Gd2ZrO5 (Cmcm)
functional: HSEsol
magnetic moment: 1.8 μB/atom

Cu2STe (I-42d)
functional: DFT-LDA
computed band gap: 0.0 eV

YScPt2 (Fm-3m)
functional: DFT (PBEsol)
volume: 19 Å³/atom

PdAuBi4 (P21/c), (010) surface, 10.2 Å film
functional: vdW-DF2
remark: doubtful: it includes the strain energy of another functional's geometry
surface energy: 0.4 J/m2

Ge2MoTi2 (P4/mbm, no. 127)
functional: SevenNet-0 (machine-learned potential)
lowest optical phonon at the zone centre (negative if imaginary): 65.56 cm⁻¹

AuSbSn2 (R-3m, no. 166)
functional: HSE06 hybrid DFT
computed band gap: 0.0 eV

CuO2Pt (R-3m, no. 166)
functional: DFT (PBEsol)
density of states within about 0.4 eV of the Fermi level: 0.801 states/eV per atom

cation-ordered orthorhombic N2TiZn, (010) slab, 13.0 Å film
functional: DFT (PBEsol)
ionization potential: 4.5 eV

ordered Mg0.25Zn0.75Se0.75Te0.25 (R3m, no. 160)
functional: optB86b-vdW
computed smallest direct gap: 0.626 eV

ordered Mg0.75Cd0.125Zn0.125S (P4/mmm, no. 123), substitutional arsenic impurity at the sulfur site (AsS) (next to 6 Mg), 1 in 16
functional: r2SCAN meta-GGA
lattice constant a: 5.261 Å
lattice constant c: 10.47 Å
mean distance from the doped site to its 6 nearest neighbours: 2.680 Å
change in volume per atom: 1.438 %

ordered InAs0.875Sb0.125 (P-4m2, no. 115), neutral antisite arsenic on the indium sublattice (AsIn) (next to 3 As and 1 Sb), 32-atom cell, from the pure elements
functional: SG4
remark: doubtful: it includes the strain energy of another functional's geometry
formation energy: 1.5 eV

TiSn3S2Se6 (P3m1), Al substituting for Ti, 1 in 4
functional: HSE06+D3(BJ)
computed widest gap near the Fermi level: 0.650 eV
computed gap between filled and empty levels: 0.000 eV

MgO4Se (I-4, no. 82)
functional: DFT-LDA
electron effective mass: 0.65 m_e

Ni4RuSi10 (C2/m, no. 12), substitutional platinum impurity at the nickel site (PtNi) (site 2 of 2), 1 in 12
functional: DFT (PBEsol)
density of states within about 0.4 eV of the Fermi level: 0.262 states/eV per atom

Al12V (Im-3, no. 204), neutral aluminum vacancy (Vac_Al), 52-atom cell
functional: HSE06 hybrid DFT
remark: doubtful
net spin moment of the cell: 7.703 μB

Au4GaLa2Si3 (P-4m2, no. 115), neutral lanthanum vacancy (VLa), 30-atom cell, from the pure elements
functional: TM
remark: doubtful: it includes the strain energy of another functional's geometry
formation energy: 5.2 eV

N7NbTa6 (Amm2, no. 38), neutral nitrogen vacancy (VN) (site 4 of 4), 28-atom cell
functional: vdW-DF
density of states within about 0.4 eV of the Fermi level: 0.209 states/eV per atom

Au7Ga4Y3 (P-1, no. 2), neutral yttrium vacancy (VY) (site 1 of 2), 28-atom cell, from the pure elements
functional: PET-MAD-S 1.6 (machine-learned potential)
formation energy: 3.1 eV

CrRbSe2 (R3m, no. 160)
functional: r2SCAN meta-GGA
lattice constant a: 3.850 Å
lattice constant c: 23.26 Å
density: 4.928 g/cm³
mean distance to the nearest neighbour: 2.782 Å
shortest distance between two atoms: 2.588 Å

GeNiZr (Pnma, no. 62), (010) slab, 3.9 Å film
functional: r²SCAN+rVV10
surface energy: 2.2 J/m2

Li2V2Os2SnPb (P-4m2)
functional: SOGGA
energy of mixing from LiVOsSn and LiVOsPb in the F-43m structure: 0.151 meV/atom

FeB-type GeZr
functional: DFT (PBEsol)
volume: 18 Å³/atom

TiCu2Sb (P4/mmm), neutral Ti vacancy, 32-atom cell
functional: r2SCAN meta-GGA
mean outward shift of the defect site's first shell of neighbours: -0.042 Å
largest shift of a host atom: 0.077 Å

C5HfTa2V2 (R3m, no. 160), neutral carbon vacancy (Vac_C) (next to 6 Ta), 40-atom cell
functional: r2SCAN meta-GGA
density of states within about 0.4 eV of the Fermi level: 0.371 states/eV per atom

BeLiSb (Cmc21, no. 36), substitutional cadmium impurity at the lithium site (CdLi), 1 in 8
functional: r2SCAN meta-GGA
lattice constant a: 4.214 Å
lattice constant b: 7.302 Å
lattice constant c: 6.839 Å
mean distance from the doped site to its 14 nearest neighbours: 3.084 Å
change in volume per atom: 3.614 %

ordered Mg0.25Cd0.125Zn0.625O (Pm, no. 6)
functional: r2SCAN meta-GGA
mean distance from Mg to its 4 nearest neighbours: 1.975 Å
mean distance from Cd to its 4 nearest neighbours: 2.164 Å

Cd3SSe2 (P3m1), neutral S vacancy (site 1 of 2), 36-atom cell, from the pure elements
functional: PET-OMat-S (machine-learned potential)
formation energy: 2.7 eV

BrCoTe (C2/m, no. 12), two-dimensional crystal, 1 layer
functional: rVV10
electron affinity: 4.6 eV

AsLi (P21/c, no. 14), (100) slab, 10.2 Å film
functional: EV93
ionization potential: 3.3 eV

SSe4TeZr3 (P3m1, no. 156), substitutional phosphorus impurity at the sulfur site (PS), 1 in 4
functional: HSE06+D3(BJ)
remark: doubtful: the average over energy may be far from the value at the Fermi level itself, and can even change the other way
density of states within about 0.4 eV of the Fermi level: 0.085 states/eV per atom

L10 VIr (P4/mmm), Ru substituting for Ir, 1 in 16
functional: r2SCAN meta-GGA
density of states within about 0.4 eV of the Fermi level: 1.020 states/eV per atom

Hf3Zr4TiN8 (R-3m), S substituting for N (next to 3 Hf and 3 Zr), 1 in 16
functional: r2SCAN meta-GGA
density of states within about 0.4 eV of the Fermi level: 0.342 states/eV per atom